polar orthorhombic (Pca21) ZrO2 with Ba on 6.25% of the cation sites and compensating vacancies on 3.12% of the O sites (clamped to the polar phase's (111) plane at 0% biaxial strain, in its own lowest orientation, one quasi-random Zr30Ba2O62 cell) was studied in r2SCAN+rVV10, where its effective coordination number of Ba equals 6.8, its average first-shell bond length of Ba equals 2.611 Å, its effective coordination number of Zr equals 6.5, its average first-shell bond length of Zr equals 2.139 Å, its effective coordination number of O equals 3.2 and its average first-shell bond length of O equals 2.140 Å.
An Al atom (bonded to 3 O at 1.74 to 1.82 Å and 2 Al at 2.54 to 2.84 Å; 1.5 Å from the defect's centre; 4.3 Å into the amorphous Al2O3 from the interface) at an O vacancy (charge 0; 3.7 Å into the amorphous Al2O3 from the interface) in a stack of amorphous Al2O3 on amorphous SiO2 was studied in PBEsol ΔSCF on HSE06 geometries (remark: atoms' shifts narrowly missed their lab check; one small model of the interface; the frozen core made Al's shifts 12% off in test molecules), where its EB(Al 2p, with defect) − EB(Al 2p, same atom without defect) equals -0.55 eV, its Al 2p chemical shift due to initial-state effects, relative to the same atom in the defect-free system equals -0.05 eV and its contribution of final-state screening to the aluminum 2p XPS shift compared with the same atom without the defect equals -0.50 eV.